formula	symmetry	method	remark	ΔE_mix vs. P4/nmm SrPdAuAsSb and P4/nmm SrPdAuAsBi [meV/atom]
Sr2Pd2Au2As2BiSb	Imma	rVV10	doubtful: it includes the strain energy of another functional's geometry	-3.120